Q: What does PBE+D3(BJ) give for ZrMoS3Te (space group P3m1)?
A: The formation energy per atom is -0.96 eV atom⁻¹.

Task: estimate the LDA result for TaMoCN (space group P3m1).
Answer: formation energy per atom -0.67 eV atom⁻¹

Q: What does PET-MAD-S 1.6 (machine-learned potential) give for Li4AsF (space group R-3m)?
A: The formation energy per atom is -1.41 eV atom⁻¹.

Task: estimate the LDA result for PtIrAgCu (space group P3m1) (remark: doubtful: it includes the strain energy of another functional's geometry).
Answer: formation energy per atom 0.21 eV atom⁻¹

Task: estimate the PBEsol result for Cs2ZnSnI6 (space group P4/m).
Answer: formation energy per atom -1.09 eV atom⁻¹

Q: What does PBEsol give for Y2Ru3Fe3Si4 (space group P2/m)?
A: The formation energy per atom is -0.65 eV atom⁻¹.

Task: estimate the r2SCAN result for Sr2GaMnO5F (space group Pmmm) (remark: not the ground state; doubtful: it includes the strain energy of another functional's geometry).
Answer: formation energy per atom -2.72 eV atom⁻¹

Task: estimate the PET-MAD-S 1.6 (machine-learned potential) result for AlBP2 (space group P-6m2) (remark: doubtful: it includes the strain energy of another functional's geometry).
Answer: formation energy per atom 0.35 eV atom⁻¹

Q: What does PBE give for SrPbTi2O6 (space group Imm2) (remark: doubtful: it includes the strain energy of another functional's geometry)?
A: The formation energy per atom is -2.68 eV atom⁻¹.

Q: What does PBE give for Tm2CoPbGe (space group C2/m)?
A: The formation energy per atom is -0.50 eV atom⁻¹.

Q: What does WC give for ScAlNb2O8 (space group C222) (remark: doubtful: it includes the strain energy of another functional's geometry)?
A: The formation energy per atom is -3.01 eV atom⁻¹.

Task: estimate the PBEsol result for Zr3HfSe8 (space group P-4m2).
Answer: formation energy per atom -1.08 eV atom⁻¹

Q: What does r2SCAN give for ScMn6Sn6 (space group P6/mmm) (remark: doubtful: it includes the strain energy of another functional's geometry)?
A: The formation energy per atom is -0.15 eV atom⁻¹.

Q: What does r2SCAN give for NiAg2 (space group Immm) (remark: doubtful: it includes the strain energy of another functional's geometry)?
A: The formation energy per atom is 0.26 eV atom⁻¹.

Task: estimate the MACE-MPA-0 (machine-learned potential) result for Ge2Ga2Te5 (space group P-3m1) (remark: doubtful: it includes the strain energy of another functional's geometry).
Answer: formation energy per atom -0.16 eV atom⁻¹

Task: estimate the rSCAN result for Cd4MgSe5 (space group I-4m2).
Answer: formation energy per atom -0.89 eV atom⁻¹